{"compound": "amorphous-phase InGaZnO4", "system": "Zn atom (bonded to 4 O; 3.72 Å from the defect) at an O vacancy (charge +2; the missing O was bonded to 3 In and 1 Zn; nearest metals In at 2.2 Å, Zn at 2.3 Å, In at 2.4 Å, In at 2.6 Å and Ga at 3.1 Å)", "method": "LAK on r²SCAN geometries", "remark": "such values missed their lab check; a learned potential made the glass", "⁶⁷Zn NQCC (C_Q) [MHz]": 22.4}